DFT results

Task: estimate the r2SCAN meta-GGA result for interstitial H in amorphous In-Ga-Sn oxide (In:Ga:Sn = 4:1:1) (charge -1, with H bonded to In at 1.78 Å, and 2.40 Å from the nearest O) (remark: a learned potential made the glass; this method's wavenumbers just missed their lab check).
Answer: highest harmonic wavenumber of H 1560 cm-1 and Bader charge of H -0.42 e

Task: estimate the r2SCAN meta-GGA result for an O vacancy holding one H in amorphous SnO2 (charge +1, with H bonded to Sn at 1.80 Å, Sn at 2.07 Å, and 2.58 Å from the nearest O) (remark: a learned potential made the glass; this method's wavenumbers just missed their lab check).
Answer: highest harmonic wavenumber of H 1624 cm-1 and Bader charge of H -0.46 e

Q: What does r2SCAN meta-GGA give for interstitial H in amorphous In-Nb oxide (In:Nb = 5:1) (charge -1, with H bonded to In at 1.91 Å, In at 1.91 Å, In at 2.10 Å, and 2.27 Å from the nearest O) (remark: a learned potential made the glass; this method's wavenumbers just missed their lab check)?
A: The highest harmonic wavenumber of H is 1557 cm-1 and the Bader charge of H is -0.47 e.

Q: What does r2SCAN meta-GGA give for interstitial H in amorphous In-Al-Zn oxide (In:Al:Zn = 3:1:2) (charge -1, with H bonded to Zn at 1.64 Å, Zn at 1.72 Å, and 2.55 Å from the nearest O) (remark: a learned potential made the glass; this method's wavenumbers just missed their lab check)?
A: The highest harmonic wavenumber of H is 1489 cm-1 and the Bader charge of H is -0.39 e.